DFT results

When SnSiO₄ in P2₁, no. 4 (at 6 GPa) is calculated with rigid-ion Morse (force field), the mean atomic volume is 11 Å3/atom.
When Fe₂Sb in P4/nmm, no. 129 is calculated with vdW-DF-cx, the near-Fermi-level density of states (DOS, window half-width ≈ 0.2 eV) is 0.792 states/eV per atom, the spin polarisation near the Fermi level is -32.42 % and the maximum local spin moment is 2.671 μB.
We ran SevenNet-0 (machine-learned potential) on InGaSb2 in P3m1 (-1% biaxial strain in the (0001) plane) and found that its wavenumber of the lowest-lying optical phonon at the Brillouin zone centre (negative if imaginary) is 40.76 1/cm.
When a sheet of NbW₂S₅Se is calculated with PW91, the near-Fermi-level density of states (DOS, window half-width ≈ 0.2 eV) is 0.381 states/eV per atom.